DFT results

When RbCrP2Se2S5 (C2) is calculated with r2SCAN+rVV10, the distance to the next valence band of its spin is 0.19 eV. We ran r2SCAN+rVV10 on GdRbSe₄ (P4/nbm) and found that its nearest neighbours (Se–Se) is 2.40 Å, its nearest neighbours (Gd–Se) is 3.00 Å and its nearest neighbours (Rb–Se) is 3.52 Å. We ran r2SCAN on Rh₃NpH (Pm-3m) and found that its sizes of spin moments (with spin-orbit coupling, Np) is 2.70 μB and its net spin moment (with spin-orbit coupling) is 0.00 μB per formula unit. We ran r2SCAN on FeCeCaN₃ (P2₁/m) and found that its electron density of states mass is 5.7 m_e, its effective density of conduction states at 300 K is 3.4e+20 per cm³, its distance to the next conduction band of its spin is 0.14 eV, its hole mass is 6.5 m_e, its hole density of states mass is 5.8 m_e and its effective density of valence states at 300 K is 3.5e+20 per cm³. When In₂Rh₄LaCa (P-6m2) is calculated with r2SCAN, the resistivity times mean free path along worst axis is 25.0 ×10⁻¹⁶ Ω m². When PaLi₅O₅ (C2/m) is calculated with r2SCAN shifted to the HSE06 gap + SOC, the refractive index at 589 nm (at 15° from c) is 1.79, the refractive index at 589 nm (along b) is 1.80 and the refractive index at 589 nm (at 36° from a) is 1.83. We ran r2SCAN on CrGaS₃ (Pnma) and found that its bulk over shear modulus is 1.71, its longitudinal sound speed is 4.71 km/s, its transverse sound speed is 2.70 km/s, its mean sound speed is 3.00 km/s, its Debye temperature is 324 K and its minimum lattice thermal conductivity is 0.74 W/(m K). We ran r2SCAN on FeErB₄ (Pbam) and found that its volume is 9 Å³/atom. When SnFeNi₂O₆ (R3) is calculated with HSE06, the sizes of the largest moments within atomic spheres (Fe) is 4.01 μB, the sizes of the largest moments within atomic spheres (Ni) is 1.47 μB and the sizes of the largest moments within atomic spheres (O) is 0.13 μB. We ran r2SCAN on SnAl₃Pd₄La₂ (P-4m2) and found that its calculated band gap is 0.0 eV. We ran r2SCAN on Cu₄Pd₂Y₃ (C2/m) and found that its width of hyperbolic range is 0.00 eV and its mean interband ε2 from 800 to 2500 nm is 35. When BiAg₂SbSe₄ (I-4m2) is calculated with r2SCAN, the states at the Fermi level per eV per atom of its element (Ag 4d) is 0.039, the states at the Fermi level per eV per atom of its element (Bi 6s) is 0.008, the states at the Fermi level per eV per atom of its element (Bi 6p) is 0.11, the states at the Fermi level per eV per atom of its element (Sb 5s) is 0.022, the states at the Fermi level per eV per atom of its element (Sb 5p) is 0.086 and the states at the Fermi level per eV per atom of its element (Se 4p) is 0.072. When Zn₃Cu₂Ni₂ (Cmmm) is calculated with r2SCAN, the states at the Fermi level is 0.33 per eV per atom. We ran r2SCAN+rVV10 on RbLi2Sb (Pmmn) and found that its field gradient Vzz (Rb) is -2.08 ×10²¹ V/m², its field gradient's asymmetry (Rb) is 0.67, its quadrupole coupling size (Rb) is 6.72 MHz, its highest NQR line (Rb) is 3.60 MHz, its field gradient Vzz (Li) is 0.26 ×10²¹ V/m² and its field gradient's asymmetry (Li) is 0.00. We ran r2SCAN+rVV10 on PaFrS₃ (Pm-3m) and found that its electrons per atom (filled shells, Pa 6d) is 2.8, its electrons per atom (filled shells, Pa 5f) is 1.7, its band centre from the valence band top (filled shells, Pa 5f) is -1.50 eV, its electrons per atom (filled shells, S 3p) is 4.5 and its band centre from the valence band top (filled shells, S 3p) is -1.83 eV. When Ga₃Ti (I4/mmm) is calculated with r2SCAN, the permittivity at 633 nm (ε1) is 12 and the permittivity at 633 nm (ε2) is 30. When MnGe (P213) is calculated with r2SCAN, the formation energy is -0.1 eV/atom. We ran r2SCAN on Cu₅Pd₆Ti (Cmmm) and found that its mean interband ε2 from 800 to 2500 nm is 41. When ortho-II YBCO6.5 is calculated with r2SCAN (remark: metallic, and in good metals electrons carry most of the heat), the bulk over shear modulus is 1.92, the longitudinal sound speed is 5.40 km/s, the transverse sound speed is 2.99 km/s, the mean sound speed is 3.33 km/s, the Debye temperature is 413 K and the minimum lattice thermal conductivity is 1.1 W/(m K). When Ti₄InSe₈ (R-3m) is calculated with r2SCAN+rVV10, the bulk modulus is 33 GPa. We ran r2SCAN on GaCo₆V (P4/mmm) and found that its mean Bader charge (V) is 1.06 e, its mean Bader charge (Co) is -0.21 e and its mean Bader charge (Ga) is 0.23 e. We ran r2SCAN on Zr₂HfMgN (P4/mmm) and found that its mean interband ε2 from 800 to 2500 nm is 26. When Pb₇TeO₁₃ (R3m) is calculated with r2SCAN shifted to the HSE06 gap, the refractive index at 589 nm (across c) is 2.46 and the refractive index at 589 nm (along c) is 2.43. We ran r2SCAN on CuKHF₆ (P1) and found that its hole mass (at 6° from c) is 5.9 m_e and its hole mass (at 5° from a) is 21 m_e.